LC-ωPBE-D3(BJ)/SMD//B3LYP-D4 predicts that Ge-H bond cleavage in GeH(SiH3)F-H (SiGe cluster model) by aqueous OH⁻ (3 added explicit waters, c(etchant) = 1 mol/L, along the associative path) (remark: this method missed its lab check; in ωB97M-V/SMD it lies below a neighboring minimum, so is no barrier from that side) has a relative Gibbs energy of the third transition state (hydrogen transfer, 25 °C, separated reactants = 0) of 94.8 kJ mol⁻¹.
r2SCAN with a full core hole gives an O atom (neighbours Zn at 1.95 Å (which has 4 O), Zn at 1.95 Å (4 O), In at 2.12 Å (5 O), Zn at 2.14 Å (5 O)) in amorphous In-Ga-Zn oxide (In:Ga:Zn = 5:1:6) (defect-free, quenched sample 4, 1 eV broadening, energy scale calibrated to ZnO's measured peak) (remark: such values missed their lab check; a learned potential made the glass) an O K-edge onset energy (σ = 0.25 Mb) of 531.67 eV, an O K-edge XAS centroid (528–548 eV) of 538.86 eV, a location of the 1st of 2 maxima in the O K-edge absorption cross-section of 534.5 eV and an O K-edge absorption peak energy (2nd of 2 peaks) of 543.4 eV.
r2SCAN-D4//ωB97X-D3(BJ) predicts that the gas-phase dissociative ionization e⁻ + ZnMeF → ZnMe + F⁺ + 2 e⁻ (remark: not checked against measurements) has a thermodynamic threshold energy at 0 K of 23.01 eV.
HSE06 gives substitutional Si on the Sn site in rutile SnO2 [P42/mnm, no. 136] (lowest-energy structure taken separately for each charge) (remark: not checked against measurements) a defect relaxation volume for q = 0 of -14.0 Å³, a slope of the defect formation energy versus biaxial strain in the (001) plane (tensile positive) for charge state 0 of 166 meV/% and a strain coefficient of the formation energy for uniaxial stress along [100], tension positive, charge state q = 0 of 35 meV/%.
LDA gives w-AlN:B with B at 4.17% of cation sites (zero stress, one Al46B2N48 special quasirandom structure (SQS), single-domain) (remark: not checked against measurements) a piezoelectric stress coefficient e33 of 1.62 C/m2, a piezoelectric stress coefficient e31 of -0.65 C/m2, a piezoelectric stress coefficient e15 of -0.33 C/m2 and an e31,f of -1.14 C/m2.
r2SCAN on HSE06 geometries predicts that a Ga vacancy in monoclinic Ga2O3 (charge 0, spin 1/2, on the Ga site with 4 O at a mean 1.84 Å, about C1 symmetry, nucleus: O with 1 O at 1.31 Å and 1 Ga at 2.20 Å, with the most spin) (remark: this charge is never the stable one) has a ¹⁷O NQCC of 15.9 MHz and a N↑ − N↓ in the atom's Voronoi cell of 0.571 electrons.
HSE06 ΔSCF on r2SCAN+rVV10 geometries predicts that a C atom (bonded to 3 H and C) of intact adsorbed acetic acid on unpassivated silicon (100) in the p(2×2) tilted-dimer structure (surface coverage 0.85 nm⁻²) has an EB(C 1s) (adsorbate-free surface E_vac = 0, calibrated to one experimental line) of 289.40 eV.
r2SCAN+rVV10 predicts that the band of the antisymmetric C-H stretch of CH3 bonded to Si (6 modes per cell) at the reacting site after the step O-H* + SiMe3Cl → O-SiMe3* + HCl on hydroxylated α-Al2O3(0001) slab bearing 15.3 bridging OH per square nanometer of surface (cell covering 1.4 square nanometres) (remark: such values missed their lab check in r2SCAN+rVV10; the product may have lower forms) has a min. harmonic freq. in the band of 3069 cm-1 and a harmonic wave number of the uppermost mode in the band of 3121 cm-1.
LAK + Boltzmann transport with a constant mean free path predicts that 1T-RhTe2 (r2SCAN-optimized geometry) (remark: not checked against measurements; without dispersion, so weakly bound layers or chains may lie too far apart) has a transverse orbital magnetoresistance Δρ/ρ at Bλ = 100 T nm (averaged over three axes) of 0.74 %, a transverse orbital magnetoresistance Δρ/ρ at Bλ = 1000 T nm (averaged over three axes) of 24 %, a longitudinal orbital MR (three-axis average, field × mean free path = 100 T nm) of 0.53 % and a longitudinal orbital MR (three-axis average, field × mean free path = 1000 T nm) of 22 %.
HSE06 ΔSCF on r2SCAN+rVV10 geometries gives a C atom (bonded to 3 H and Al; C-Al 1.97 Å) of intact adsorbed AlMe3 on a-InGaZnO4 (6.9 OH/nm²) (surface coverage 0.86 nm⁻²) (remark: not checked against measurements; one small patch, and a learned potential made the glass; the surface is metastable, as it has a lower form; at best metastable, as a reacted form is lower) a C 1s photoelectron binding-energy shift ΔEb, taking C bonded to 3 H and Al in gaseous (CH3)3Al as zero of -1.74 eV.
r2SCAN gives the Σ61 (11 1 0)[001] symmetric tilt grain boundary in bcc Ta (remark: not checked against measurements) a W_sep referenced to bulk-cut surfaces after relaxation of 4.55 J/m2 and a single-crystal cleavage work parallel to the boundary planes of 5.49 J/m2.
r2SCAN+rVV10 predicts that a C atom (in C4H8O; bonded to 2 H and 2 C; one of 2 alike) of reacted butanal (inserted into a surface Si-N bond) on amorphous Si3N4 with areal densities of 4.3 × 10¹⁴ NH2/cm² and 4.3 × 10¹⁴ NH/cm² (surface coverage 0.86 nm⁻²) (remark: one small patch, and a learned potential made the glass; the surface is metastable, as it has a lower form; other products may be lower) has a length of the shortest carbon–hydrogen bond of 1.09 angstrom, a max. C-H bond distance of 1.10 angstrom, a C-C bond distance of 1.52 angstrom and a z coordinate relative to the highest non-hydrogen atom of the slab without adsorbate of 1.6 angstrom.
r2SCAN+rVV10 predicts that t-phase HfO2 (P42/nmc) with 12.5% Dy (cation-site basis) and 3.12% compensating O vacancies (O-site basis) (no applied stress, one SQS realization with cell contents Hf28Dy4O62) (remark: this method missed its lab check; the tetragonal cell is distorted, and is tetragonal only on average) has an energy relative to the polar orthorhombic Pca2_1 phase of -11.0 meV per formula unit.
RPBE on rescaled r2SCAN geometries gives a free-standing 0.63 nm thick (100) film of Mo [Im-3m] (4 atomic layers, with 10.1 N atoms/nm² adsorbed in an ordered layer on the top face, 300 K, current along [011]) (remark: not checked against measurements; functionals differ widely on its moments) a width-normalised Sharvin conductance GSh/W of 10.4 G₀/nm, a ballistic conductance per unit cross-sectional area of 1.27 ×10¹⁵ S/m², an area-normalized ballistic conductance relative to bulk of 1.09, a ratio of electrical conductivity to that of the bulk for a common constant relaxation time of 0.529, a relative contribution of the majority spin channel to the total ballistic conductance of 55 % and a ballistic conductance normalized to the clean-film value in the same crystallographic direction of 1.06.
binary-encounter-Bethe (BEB) theory on Hartree-Fock orbitals with an ωB97M-V threshold gives gaseous Ti(NH2)3 (name: triamidotitanium) (remark: not checked against measurements; Hartree-Fock's electronic state may differ from DFT's; may be too high, from the shift of the highest orbital) a maximum total electron-impact ionization cross section of 13.4 Å² and an E(σ_max) for electron-impact ionization of 71 eV.
B2GP-PLYP-D3(BJ)//ωB97X-D3(BJ) predicts that the EI fragmentation IrF(NH2) + e⁻ → [NH2]⁺ + IrF + 2e⁻ (gas phase) (remark: not checked against measurements; includes a large, rough spin-orbit shift; a ground state's spin is unsure; spin-contaminated) has a thermodynamic threshold energy at 0 K of 14.81 eV.
r2SCAN predicts that a free-standing (001) slab, 1.17 nm thick, of MoSi2 [I4/mmm, no. 139] (9-atomic-layer slab, Si-terminated on both sides, unrelaxed spacing of 1.29 Å to the subsurface Mo layer, ordered H adlayer (9.7 atoms/nm²) on the top surface, T = 300 K, transport along [010], projected onto atomic spheres) has a ballistic conductance projected onto the H adsorbate, normalized to the total of 0.6 %, a G_layer/G_total (ballistic, layer 1 from the top, Si) of 2.9 %, a G_layer/G_total (ballistic, layer 2 from the top, Mo) of 42.0 %, a G_layer/G_total (ballistic, layer 3 from the top, Si) of 1.3 %, a G_layer/G_total (ballistic, layer 4 from the top, Si) of 2.1 % and a G_layer/G_total (ballistic, layer 5 from the top, Mo) of 17.3 %.
r2SCAN+rVV10 predicts that w-ZnO:Be with Be at 25% of cation sites ((0001) film, +3% epitaxial strain, one Zn36Be12O48 SQS supercell, single-domain state) (remark: not checked against measurements) has a piezoelectric stress coefficient e33 of 1.77 C/m2, a piezoelectric stress coefficient e31 of -0.35 C/m2, a piezoelectric stress coefficient e15 of -0.27 C/m2 and an e31,f of -1.31 C/m2.
rev-vdW-DF2//r2SCAN+rVV10 predicts that the reaction HfBr4* → Hf vacancy + HfBr4(g) at a top Hf atom (originally bonded to 5 F and 1 O) on amorphous HfO2 (6.7 F nm⁻²) (simulation cell with a 1.19 nm² cross-section parallel to the surface) (remark: not checked against measurements; a state may be metastable; one patch of a glass that a learned potential made; the surface is metastable, as it has a lower form) has an energy cost of releasing the etch product from the surface into the gas phase of 3.27 eV.
rev-vdW-DF2 predicts that Mo(NH3)(PF3)5* on the Mo/N-terminated β-Mo2N(001) surface has a q_ads (Bader) of -0.27 e, a Δφ on adsorption at 1.62 nm² per adsorbate of 0.26 eV and a highest adsorbate normal-mode frequency (harmonic approximation) of 3388 cm-1.
transition-state theory on rev-vdW-DF2//r2SCAN+rVV10 predicts that the reaction [C5H13O2Si]* + Ru(tmm)(CO)3 → [C5H13O2Si]Ru(tmm)(CO)2* + CO (Ru(tmm)(CO)3 = tricarbonyl(trimethylenemethane)ruthenium) at a full inhibitor layer of trimethoxy(propyl)silane (bound by Si(nPr)(OMe)3 + H* → SiC5H13O2* + CH4O; 1.6 per nm²) on a-Ta2O5 (4.7 OH/nm²) (1.27 nm² slab cell, gas phase at 10 Pa) (remark: not checked against measurements; an unconfirmed saddle; one patch of a glass that a learned potential made; the slab has a lower form; with estimated vibrations) has a log10 of the net turnover frequency in s⁻¹ at 150 °C, neglecting competing reactions of -16.5, a log10 of the net turnover frequency in s⁻¹ at 250 °C, neglecting competing reactions of -13.5 and a log10 of the net turnover frequency in s⁻¹ at 350 °C, neglecting competing reactions of -11.3.
RPBE//rev-vdW-DF2 gives loss of a C atom from CHC* to the Co/Si-terminated CoSi2(110) surface, leaving CH* + C* (remark: not checked against measurements) an energy change of the surface reaction, each species adsorbed on its own of 0.08 eV.
BEEF-vdW on rev-vdW-DF2 geometries predicts that an ordered monolayer of the phosphonic acid C12H27O3P (R-PO(OH)2 → RPO3H* + H*, R = dodecyl, H* on a surface anion) on pristine (001) facet of monoclinic-phase WO3 (3.69 molecules/nm², 2 per cell) (remark: not checked against measurements; protons moved, so the layer isn't quite the equation's product) has an average reaction energy per adsorbate (uncoated surface and gas as reference, negative = favourable) of -2.08 eV.
RPBE//r2SCAN+rVV10 gives the reaction AlMe3 → C3H8Al* + H* (by C-H scission; AlMe3 = trimethylaluminium) on clean Ru(0001) (cell footprint 1.01 nm²) (remark: not checked against measurements; other bonds change too) a reaction energy with the products still adsorbed, referenced to the separated reactants of -1.10 eV.
HISS gives the C_Si defect near the polar-face SiO2/4H-SiC interface (0.8 Å into the 4H-SiC from interface 1, the Si face, (0001), of 4H-SiC against SiO2, at a site bonded to 3 C + 1 O, Fermi level at the VBM of 4H-SiC, against graphite and Si) (remark: one site in one model; includes a wider rearrangement of the stack; not checked against measurements) a defect formation energy in charge state +2 of 3.49 eV.
optB88-vdW//r2SCAN+rVV10 gives the reaction [C4H9O3P]H* + Hf(NEtMe)4 → [C4H9O3P]Hf(NEtMe)3* + HNEtMe (Hf(NEtMe)4 = tetrakis(ethylmethylamido)hafnium) at a full inhibitor layer of butylphosphonic acid (bound by BuPO3H2 + OH* → PC4H10O3* + H2O; 3.4 per nm²) on a-SiO2 (4.1 OH/nm²) (cell footprint 1.45 nm²) (remark: not checked against measurements; one patch of a glass that a learned potential made; the slab has a lower form; the top may be a constrained point on the way into the layer) a transition-state level, with the zero of energy at the separated reactants of -0.68 eV.
rev-vdW-DF2 predicts that RuF4 adsorbed on Al-terminated RuAl(100) precovered with 7.4 C per nm² (1.07 nm² of surface per periodic cell) (remark: the surface itself rearranges; the layer rearranges into a lower form than its reference; the layer has a lower arrangement that the search missed; the search may have missed a lower arrangement of the layer) has a q_ads (Bader) of -2.10 e, a ΔWF on adsorption of -0.04 eV and a highest adsorbate normal-mode frequency (harmonic approximation) of 460 cm-1.
PBEsol + spin-orbit coupling + Landauer transport gives the asymmetric 35.4° grain boundary (1 -4 1)/(-11 -4 5) (Σ27) in CsCl-type OsAl (remark: the same calculation in r2SCAN missed its lab check on pure metals' clean boundaries) a RA product of 1.75 fΩ m², an electron reflection coefficient R (mean), (1 -4 1) side incidence of 68.2 %, an electron reflection coefficient R (mean), (-11 -4 5) side incidence of 68.4 % and an area-normalised Landauer conductance, G/A of 0.3893 ×10¹⁵ S/m².
r2SCAN with HSE06 band edges gives Ce on Li's site in ferroelectric LiNbO3 [R3c] (remark: such peaks were too low in GaN; not checked against measurements) a peak emission energy Eem for hole capture at charge +2 (if radiative) of 2.37 eV.
ωB97M-V//ωB97X-D3(BJ) predicts that the Ge(NCO)3 + NCO dissociation channel of the isolated Ge(NCO)4 molecule (remark: not checked against measurements) has a bond dissociation energy at 0 K of 4.09 eV.
r2SCAN+rVV10 on r2SCAN geometries gives an extra In atom in amorphous Ta2O5 (charge +3, mean over cells) (remark: not checked against measurements; a learned potential made the glass) a migration barrier over 10 Å from the lowest-energy site of 2.15 eV.
ωB97M-V//r2SCAN+rVV10 gives AlEt3 adsorbed on bare Ge(100), with buckled dimers (p(2×2)) (molecularly adsorbed at 0.78 per nm²) (remark: the same calculation in r2SCAN+rVV10 missed its lab check; counts from the monomer, though the vapour can be largely dimers; at best metastable, as a reacted form is lower in r2SCAN+rVV10) an adsorption energy (negative if bound) of -1.35 eV.